Computed values

When Pb3I4Br2 [R-3m] is calculated with r2SCAN shifted to the HSE06 gap+SOC, the refractive index at long wavelengths is 2.47, the electronic permittivity is 6.12, the refractive index at 589 nm is 2.78, the birefringence at long wavelengths is 0.096, the birefringence at 589 nm is 0.192 and the onset of direct absorption at 1 per μm is 2.38 eV.

When rhombohedral K8PuO6 [R-3, #148] is calculated with r2SCAN+rVV10, the shear modulus is 6.0 GPa, the Young's modulus is 16.2 GPa, the Poisson ratio is 0.36, the density is 2.96 g/cm³, the hydrostatic bulk modulus is 17.4 GPa and the universal anisotropy index is 29.

We ran r²SCAN on SrSiF6 [R-3m] and found that its bulk modulus is 71 GPa.

When RuHBr4 [C2/c] is calculated with r2SCAN+rVV10, the energy above hull is 46 meV/atom, the cohesive energy is 2.81 eV/atom and the density is 4.23 g/cm³.

We ran r²SCAN on triclinic Bi14WO24 [P1, #1] and found that its electrons per atom (filled shells, O 2p) is 5.0 and its band centre from the valence band top (filled shells, O 2p) is -2.37 eV.

When monoclinic K2B12F12·2H2O [P2_1/c, #14] is calculated with r²SCAN, the electrons per atom (filled shells, K 3p) is 6.0, the band centre from the valence band top (filled shells, K 3p) is -11.74 eV, the electrons per atom (filled shells, H 1s) is 0.3, the band centre from the valence band top (filled shells, H 1s) is -7.20 eV, the electrons per atom (filled shells, B 2p) is 1.8 and the band centre from the valence band top (filled shells, B 2p) is -4.76 eV.

When CaSn3S4 [Cmmm] is calculated with HSE06, the calculated band gap is 0.0 eV.

When tetragonal Sr3Mg2Zn [P4/mmm, #123] is calculated with r²SCAN, the volume is 34 Å³/atom.